Task: estimate the r2SCAN meta-GGA result for Ti₂NbNi₂Zn₂ (No. 166).
Answer: mean Bader charge (Ti) 1.20 e, mean Bader charge (Nb) 0.38 e, mean Bader charge (Ni) -1.19 e and mean Bader charge (Zn) -0.20 e

Task: estimate the r2SCAN meta-GGA result for Y₂Fe₁₇C₂ (No. 12).
Answer: mean Bader charge (Y) 1.74 e, mean Bader charge (Fe) -0.04 e and mean Bader charge (C) -1.43 e

Task: estimate the r2SCAN meta-GGA result for MnCu2Zn (Fm-3m).
Answer: mean Bader charge (Mn) 0.64 e, mean Bader charge (Cu) -0.36 e and mean Bader charge (Zn) 0.08 e

Q: What does r2SCAN meta-GGA give for YCd₃ (No. 225)?
A: The mean Bader charge (Y) is 1.50 e and the mean Bader charge (Cd) is -0.50 e.

Q: What does r2SCAN meta-GGA give for Ti₃Rh₂Ir (No. 123)?
A: The mean Bader charge (Ti) is 1.46 e, the mean Bader charge (Rh) is -1.40 e and the mean Bader charge (Ir) is -1.60 e.

Q: What does r2SCAN meta-GGA give for Sc₃Rh₂Si₄ (No. 62)?
A: The mean Bader charge (Sc) is 1.56 e, the mean Bader charge (Rh) is -1.42 e and the mean Bader charge (Si) is -0.46 e.

Task: estimate the r2SCAN meta-GGA result for Sr₂Au₃As (No. 69).
Answer: mean Bader charge (Sr) 1.48 e, mean Bader charge (Au) -0.74 e and mean Bader charge (As) -0.73 e

Task: estimate the r2SCAN meta-GGA result for Ti₂CuAs₃ (No. 115).
Answer: mean Bader charge (Ti) 1.46 e, mean Bader charge (Cu) -0.07 e and mean Bader charge (As) -0.95 e

Task: estimate the r2SCAN meta-GGA result for Fe₃PtAs₄ (No. 6).
Answer: mean Bader charge (Fe) 0.59 e, mean Bader charge (Pt) -0.40 e and mean Bader charge (As) -0.34 e

Task: estimate the r2SCAN+U result for NiThF₆ (No. 225).
Answer: mean Bader charge (Ni) 1.55 e, mean Bader charge (Th) 3.03 e and mean Bader charge (F) -0.76 e

Task: estimate the r2SCAN meta-GGA result for La₄In₅S₁₃ (No. 55).
Answer: mean Bader charge (La) 1.94 e, mean Bader charge (In) 1.36 e and mean Bader charge (S) -1.12 e

Task: estimate the r2SCAN meta-GGA result for La₃In₂Ge (No. 164).
Answer: mean Bader charge (La) 1.23 e, mean Bader charge (In) -1.01 e and mean Bader charge (Ge) -1.66 e